TaP (I41md) (+1% uniaxial strain along [001]) was studied in r2SCAN, where its mean atomic volume equals 15.8 A^3/atom. Within r2SCAN, Al4GaN4As (I-4m2) (+3% uniaxial strain along [001]) is found to have an imaginary part of the refractive index at 589 nm of 0.209 and an index of refraction n for 193 nm light of 2.515. SrAu5Zn (I-4m2) (at 10 GPa) was studied in r2SCAN, where its calculated band gap E$_g$ equals 0.00 eV. Within SCAN, the Mg-Sc-Ru compound MgSc$_2$Ru (P4/mmm, no. 123) is found to have a ΔE$_f$ of -0.46 eV/atom. AlGa$_4$B$_3$As$_8$ (Pmm2, no. 25) was studied in PBEsol, where its calculated smallest direct gap equals 0.181 eV. Ga$_2$CuPS$_2$ (I$\bar{4}$m2, no. 119) was studied in revTPSS, where its harmonic mean of the directional hole effective masses equals 0.328 m_e. ordered Sn$_{0.2}$Ge$_{0.8}$Te (Cm, no. 8) was studied in PBE0@PBE (remark: doubtful), where its calculated smallest direct gap equals 0.963 eV. Mg4MnCd3S4Te4 (Cm) (+4.5% uniaxial strain along [010]) was studied in r2SCAN, where its largest single-site spin moment (m$_{max}$) equals 4.427 μ_B, its strain-induced change in total energy equals 7.216 meV atom⁻¹ and its uniaxial stress σ (positive in tension) equals 1.789 GPa. Within HSE06, potassium lithium lanthanum chloride (KLi$_2$LaCl$_6$) (R3, no. 146) is found to have a mean atomic volume of 26.0 A^3/atom. Within r2SCAN, HgLiRbKF$_6$ (P4$_2$/mmc, no. 131) is found to have a mean atomic volume of 14.7 A^3/atom. As$_2$SO$_2$ (P1, no. 1) (ordering with P1 symmetry, 67% of pairs unlike) was studied in HSE06+D3, where its calculated band gap E$_g$ equals 3.99 eV. titanium tin niobium telluride (TiSn$_2$NbTe$_8$) (P3m1, no. 156) was studied in r2SCAN+D3(BJ), where its bulk modulus B$_0$ equals 27 GPa. Within HSE06, Pt3Ni5Ge3Si5 (Cm) is found to have a calculated band gap E$_g$ of 0.00 eV. BaWO4 (Cmcm) was studied in r2SCAN, where its calculated band gap E$_g$ equals 2.47 eV. Within rev-vdW-DF2, CuAsTe (Pbcn, no. 60) is found to have a calculated band gap E$_g$ of 0.00 eV. K3NaNb4O12 (Im-3m) (-3.6% biaxial strain in the (111) plane, other dimensions held) was studied in r2SCAN (remark: doubtful), where its harmonic mean of the directional hole effective masses equals 1.426 m_e. Within r2SCAN, barium silver nitride (BaAgN) (C2/c, no. 15) (uniaxial [010] strain of -1.2%) is found to have a strain-induced change in total energy of 0.646 meV atom⁻¹ and a uniaxial stress σ (positive in tension) of -0.694 GPa. C$_{28}$H$_{26}$Sn$_2$ (P$\bar{1}$, no. 2) was studied in r2SCAN+D3(BJ), where its mean atomic volume equals 10.3 A^3/atom. Within r2SCAN, ordered Sc$_{0.5}$Al$_{0.5}$N (C2/m, no. 12) (with the lattice vectors of GaAlN$_2$) is found to have a calculated smallest direct gap of 2.051 eV. Within PBEsol, tetragonal InTlTe$_2$ (I4/mcm, no. 140) (-3% biaxial strain in (100), no Poisson relaxation) is found to have a strain-induced change in total energy of 14.07 meV atom⁻¹ and an average in-plane stress (σ$_{xx}$ + σ$_{yy}$)/2 (tensile > 0) of -2.523 GPa. C$_3$H$_{20}$N$_4$O$_{10}$ (Fmm2, no. 42) (under 4 GPa) was studied in r2SCAN+D3(BJ), where its maximum distance from O to its first-shell neighbors equals 1.284 Å and its relative volume change equals -10.04 %. Zn$_4$Cu$_2$Sc$_8$MgLi (P2/m, no. 10) was studied in r2SCAN, where its electronic density of states near the Fermi level (within about 0.4 eV) equals 0.806 states/eV per atom. the Er-Ni-Ga compound ErNiGa$_5$ (P4/mmm, no. 123) (with the lattice vectors of ScNiGa$_5$) was studied in r2SCAN, where its electronic density of states near the Fermi level (within about 0.2 eV) equals 0.775 states/eV per atom, its spin polarization near E$_F$ equals -64.64 %, its G$_{Hill}$ equals 58.07 GPa, its Hill-averaged Young's modulus equals 148.8 GPa, its elastic stiffness coefficient c$_{11}$ equals 222.7 GPa and its elastic stiffness coefficient c$_{12}$ equals 37.25 GPa. calcium ruthenium niobium oxide (Ca$_2$RuNbO$_6$) (C2/m, no. 12) was studied in MACE-MPA-0 (machine-learned potential), where its bulk modulus B$_0$ equals 167 GPa.